{"formula": "atomic N adsorbed on AlN(10-10), with one NH2 on each top Al and one H on each top N", "case": "coverage of 1.08 nm⁻²", "xc": "ωB97M-V//r²SCAN+rVV10", "remark": "not checked against measurements; at best metastable, as a reacted form is lower in r2SCAN+rVV10", "E_ad (negative values indicate attraction to the surface) [eV]": -0.12, "adsorption energy relative to ½ N2 [eV]": 4.89}